compound, symmetry, method, average volume per atom [Å³/atom]
cubic Ag4Hf3S8, "P4332, cubic", r²SCAN+rVV10, 21
HfTi2SnC2Sb, P2/m, r2SCAN, 17